Computed values

compound  space group  theory  density of states within about 0.4 eV of the Fermi level [states/eV per atom]
Ta4CN  C2/m  r²SCAN+D3(BJ)-ATM  0.361
VPd2  C2/m  WC  0.856